Calculated properties

1. Ir-Ir contact between fcc (111) faces with interfacial B at 12.1 at/nm², listed from the bottom up, close-packed rows parallel, the two leads twinned: r²SCAN (remark: an idealized interface) net Bader charge per area of the B 4.8 e/nm²